Computed values

We ran hybrid DFT (HSE06) on Al4NPAs2 (P3m1) (on the lattice of Ga4NPAs2) and found that its calculated band gap is 0.44 eV.
We ran DFT (r2SCAN) on Ta2HfVC3 (Cm) and found that its energy of formation is -0.77 eV per atom.